DFT results

According to r²SCAN, Mg3SnN [Pm-3m] has a shear modulus of 34 GPa and a Young's modulus of 89 GPa.
According to r²SCAN, BeAl2O4 [R-3] has a shear modulus of 73 GPa and a Young's modulus of 192 GPa. As measured, BeAl2O4 (Pnma) has a Young's modulus of 446 GPa. As measured, BeAl2O4 (olivine, Pnma) has a shear modulus of 158.58 GPa (298 K, Hill average from single-crystal constants, ultrasonic pulse).
According to GGA-PBEsol, Mg6Au3Sn [P4/mmm] has a shear modulus of 17 GPa and a Young's modulus of 45 GPa.
According to r2SCAN+rVV10, MgGaTeIBr [R3m] has a shear modulus of 13 GPa and a Young's modulus of 33 GPa.
According to GGA-PBEsol, Hf3ZrB4N [Pmmm] has a shear modulus of 183 GPa and a Young's modulus of 438 GPa.
At the r²SCAN level, SrRh2Si2 [I4/mmm] shows a shear modulus of 71 GPa and a Young's modulus of 170 GPa.
According to r2SCAN+rVV10, TlH2PO4 [P-1] has a shear modulus of 11 GPa and a Young's modulus of 30 GPa.
According to r²SCAN, MoPt2 [Immm] has a shear modulus of 146 GPa and a Young's modulus of 377 GPa.
At the r²SCAN level, TiPd5Hg2 [P4/mmm] shows a shear modulus of 55 GPa and a Young's modulus of 148 GPa.
At the r2SCAN+rVV10 level, NaBaHgBi [F-43m] shows a shear modulus of 11 GPa and a Young's modulus of 30 GPa.
According to r²SCAN, NbMoGeAs3 [Cm] has a shear modulus of 99 GPa and a Young's modulus of 240 GPa.
At the GGA-PBEsol level, Ti3WC4 [C2/m] shows a shear modulus of 221 GPa and a Young's modulus of 533 GPa.
According to r²SCAN, Os8Ga4Sn3Ge6 [C2/c] has a shear modulus of 93 GPa and a Young's modulus of 240 GPa.
According to r2SCAN+rVV10, Zr3SeS5 [Pmn21] has a shear modulus of 29 GPa and a Young's modulus of 72 GPa.
According to r²SCAN, Al2SnO5 [Cmcm] has a shear modulus of 86 GPa and a Young's modulus of 223 GPa.
According to r²SCAN, GaB4N5 [I-4m2] has a shear modulus of 286 GPa and a Young's modulus of 669 GPa.